DFT results

CrYSb₃ (Pbcm, no. 57); DFT (r2SCAN); avg. Bader charge (Y): 1.68 e; avg. Bader charge (Cr): 0.66 e; avg. Bader charge (Sb): -0.78 e